Calculated properties

Calculations on the (001) surface of rock-salt HfN (space group Fm-3m) (11.2 Å film) with PBEsol yield an average nearest-neighbor distance of 2.216 Å, a z_max − z_min of the slab's atomic positions of 9.194 Å and a minimum interatomic distance of 2.159 Å.

With r²SCAN, we obtain for orthorhombic MgFeF4 (space group Cmmm) (remark: without LO-TO splitting) a highest-frequency Γ mode without LO–TO splitting of 511 cm⁻¹.